formula  case  theory  remark  stable charge state across the 4H-SiC band gap [e]
substitutional P on a threefold-coordinated Si site with three O neighbors near the 4H-SiC/SiO2 interface (polar faces)  4.6 Å into the amorphous SiO2 from interface 1, the Si face, (0001), of 4H-SiC against SiO2  HSE06 hybrid DFT  one site in one model; shallow levels aren't counted  0.00